DFT results

1. amorphous SiO2 surface bearing 4.1 OH groups per nm², diethylzinc adsorbed on a full inhibitor layer of (dimethylamino)trimethylsilane (bound by SiMe3(NMe2) + H* → SiC3H9* + C2H7N; 2.8 per nm²), less one molecule per cell,, surface cell area 1.45 nm²: rev-vdW-DF2//r²SCAN+rVV10 (remark: not checked against measurements; one patch of a glass that a learned potential made; the slab has a lower form) non-dissociative adsorption energy (negative if bound) -0.62 eV
2. a-Si3N4 with 4.3 NH2/nm² and 4.3 NH/nm², bis(dimethylamino)dimethylsilane adsorbed, surface cell area 1.16 nm²: HSE06-D3(BJ)//r²SCAN+rVV10 (remark: not checked against measurements; one patch of a glass that a learned potential made; the slab has a lower form) non-dissociative adsorption energy (negative if bound) -0.81 eV